Computed values

crystal	case	functional	remark	⁷¹Ga quadrupole coupling constant (C_Q) [MHz]	asymmetry parameter of the nuclear quadrupole interaction
low-density amorphous InGaZnO4 (4.75 g/cm³)	Ga atom (neighbours O at 1.81, 1.87, 1.90 and 1.93 Å; nearest metal Zn at 2.94 Å; 3.75 Å from the defect) at an O vacancy (charge +2; the missing O was bonded to 1 In and 2 Ga; nearest metals In at 2.0 Å, Ga at 2.7 Å, Ga at 3.0 Å, Ga at 3.2 Å and Ga at 3.7 Å)	HSE06 on r2SCAN geometries	such values missed their lab check; a learned potential made the glass; includes a lasting rearrangement of the glass	31.9	0.62